Simulation summary

We ran r2SCAN on AuGe4BiSb4 (P2) (at 3 GPa) and found that its mean density of states in a window of roughly ±0.2 eV centred on EF is 0.432 states/eV per atom.

We ran PBEsol+DMFT on MgCu2TiSe4 (I-4) and found that its largest paramagnetic-state d-shell local moment at long times is 0.000 μ_B and its maximum equal-time d-shell moment is 1.492 μ_B.

When AgAu3Ga4O8 (R-3m) (on the lattice of AgAu3In4O8) is calculated with TASK, the calculated Eg is 0.82 eV.

We ran MACE-MPA-0 (machine-learned potential) on Hf2TiNi4Ge4 (Immm) (-0.8% uniaxial strain along [010]) and found that its strain energy is 0.455 meV per atom and its uniaxial stress (tension positive) is -1.244 GPa.

We ran r2SCAN on Ba2Bi2S7 (Imma) (remark: doubtful) and found that its mean density of states in a window of roughly ±0.4 eV centred on EF is 0.234 states/eV per atom.

We ran r2SCAN+D3(BJ) on C8H10ClN3O (P-1) (at 1.5 GPa) (remark: without LO-TO splitting) and found that its highest Γ-point phonon frequency is 3584 1/cm.

We ran HSE06 on Rb2Li4UO6 (P-3m1) and found that its crystallographic density Dx is 4.849 g/cm^3, its mean nearest-neighbour (NN) spacing is 2.197 Å, its a-axis length is 6.086 Å, its c-axis length is 5.686 Å and its average distance from the Rb site to its 3 nearest neighbors is 2.693 Å.

We ran r2SCAN+D3(BJ)-ATM+SOC on NbPd2 (Immm) (+2% uniaxial strain along [100]) and found that its mean density of states in a window of roughly ±0.2 eV centred on EF is 0.597 states/eV per atom and its mean magnitude of the group velocity on the Fermi surface is 5.281 10⁵ m/s.